Relaxed structures from a DFT study of the reaction Ta(CH3)3Cl2* → Ta(CH3)3Cl* + Cl* on Al-terminated Al3Ta(110) precovered with 5.0 C2H5 per nm²

They can include metastable forms and reference structures, such as a clean host or a free molecule. Learned potentials proposed many of the starting structures, and made any amorphous part.

A slab (Al66C14H35Ta18), relaxed in rev-vdW-DF2 with the first 48 atoms held:
133
Lattice="10.8783 0 0 -2.7196 12.8247 0 0 0 30" pbc="T T F"
Al 1.36 2.138 6
Al 4.079 2.138 6
Al 6.799 2.138 6
Al 9.518 2.138 6
Al -1.36 6.412 6
Al 1.36 6.412 6
Al 4.079 6.412 6
Al 6.799 6.412 6
Al -1.36 10.687 6
Al 1.36 10.687 6
Al 4.079 10.687 6
Al 6.799 10.687 6
Al 0 0 7.36
Ta 2.72 0 7.36
Al 5.439 0 7.36
Ta 8.159 0 7.36
Ta 0 4.275 7.36
Al 2.72 4.275 7.36
Ta 5.439 4.275 7.36
Al 8.159 4.275 7.36
Al 0 8.55 7.36
Ta 2.72 8.55 7.36
Al 5.439 8.55 7.36
Ta 8.159 8.55 7.36
Al 1.36 2.138 8.72
Al 4.079 2.138 8.72
Al 6.799 2.138 8.72
Al 9.518 2.138 8.72
Al -1.36 6.412 8.72
Al 1.36 6.412 8.72
Al 4.079 6.412 8.72
Al 6.799 6.412 8.72
Al -1.36 10.687 8.72
Al 1.36 10.687 8.72
Al 4.079 10.687 8.72
Al 6.799 10.687 8.72
Ta 0 0 10.079
Al 2.72 0 10.079
Ta 5.439 0 10.079
Al 8.159 0 10.079
Al 0 4.275 10.079
Ta 2.72 4.275 10.079
Al 5.439 4.275 10.079
Ta 8.159 4.275 10.079
Ta 0 8.55 10.079
Al 2.72 8.55 10.079
Ta 5.439 8.55 10.079
Al 8.159 8.55 10.079
Al 6.799 2.137 11.35
Al 1.358 2.138 11.381
Al 1.372 6.407 11.391
Al 4.074 6.401 11.404
Al -1.373 10.69 11.382
Al 6.8 10.693 11.371
Al 4.092 2.105 11.489
Al 9.514 2.164 11.495
Al -1.344 6.427 11.48
Al 6.799 6.411 11.475
Al 1.337 10.677 11.464
Al 4.084 10.681 11.466
Ta 8.146 0.013 12.722
Ta 5.451 4.253 12.733
Ta 2.718 8.573 12.735
Ta 8.148 8.569 12.742
Ta -0.052 12.815 12.743
Ta 0.043 4.3 12.761
Al 2.757 4.176 12.934
Al 10.836 0.063 12.986
Al 5.417 8.537 13.041
Al 0.011 8.557 12.963
Al 2.685 12.736 13.009
Al 8.189 4.348 13.066
Al 6.798 2.139 13.921
Al 1.346 2.136 13.989
Al 1.434 6.367 14.037
Al -1.403 10.709 13.985
Al 6.814 10.71 13.961
Al 4.044 6.349 14.064
Al 9.52 2.135 14.332
Al 6.755 6.423 14.302
Al -1.309 6.457 14.317
Al 1.304 10.633 14.342
Al 4.104 10.686 14.296
Al 4.082 2.073 14.356
C 2.775 6.261 15.831
H -0.199 7.999 15.947
H 1.85 6.819 16.108
H 3.518 7.008 16.189
C -1.012 7.28 16.16
H 5.105 0.812 16.293
C 4.417 1.68 16.32
C 9.303 1.891 16.327
H 2.094 4.246 16.284
C 6.588 6.307 16.33
H 8.986 7.923 16.332
C 4.511 11.037 16.265
H 5.005 12.024 16.253
H 6.247 4.151 16.379
C 1.052 10.632 16.36
H 9.381 0.796 16.471
H 3.84 4.477 16.482
H 6.383 9.891 16.497
H 8.264 2.148 16.606
H 7.938 4.6 16.587
C 2.863 4.96 16.621
H 5.564 6.589 16.632
H -0.029 10.712 16.584
H 1.458 11.623 16.632
H 2.537 0.612 16.701
H 4.997 2.499 16.778
C 6.909 4.902 16.841
H 7.244 7.06 16.793
H 2.651 9.192 16.825
H 3.57 11.177 16.815
H 0.45 2.292 17.026
H -0.601 3.713 17.038
H 4.939 9.008 16.995
C 5.394 10.012 16.982
C 3.197 1.351 17.185
C 10.298 2.629 17.22
H 0.166 5.778 17.248
C 1.685 9.536 17.224
H 1.033 8.655 17.292
H 2.595 2.25 17.38
C -0.683 6.462 17.407
H 2.716 5.125 17.702
H 9.345 5.841 17.724
H 6.799 4.814 17.936
H 5.592 10.297 18.029
H 3.483 0.937 18.167
H 10.101 2.47 18.294
H -0.422 7.109 18.263
H 1.863 9.878 18.258
